Calculated properties

| compound | symmetry | theory | result |
|---|---|---|---|
| Sr2TmNbO6 | Imm2, No. 44 | DFT-r2SCAN | electrons per atom (filled shells, Tm 5d) 1.3; band centre from the valence band top (filled shells, Tm 5d) -2.61 eV; electrons per atom (filled shells, Nb 4d) 2.5; band centre from the valence band top (filled shells, Nb 4d) -3.58 eV; electrons per atom (filled shells, O 2p) 5.0; band centre from the valence band top (filled shells, O 2p) -1.90 eV |
| La12MgFe6 | Im-3, No. 204 | DFT-r2SCAN | quadrupole coupling size (Mg) 0.835 MHz; highest NQR line (Mg) 0.247 MHz; field gradient Vzz (Fe) 3.20 ×10²¹ V/m²; field gradient's asymmetry (Fe) 0.25 |
| Sr3TeS2 | Immm, No. 71 | r2SCAN+rVV10 | electron density of states mass 0.84 m_e; effective density of conduction states at 300 K 1.9e+19 per cm³; distance to the next conduction band 0.52 eV; hole mass 0.57 m_e; hole density of states mass 0.73 m_e; effective density of valence states at 300 K 1.6e+19 per cm³ |
| hexagonal Pd2Ge | - | DFT-r2SCAN | resistivity times mean free path along worst axis 19.8 ×10⁻¹⁶ Ω m² |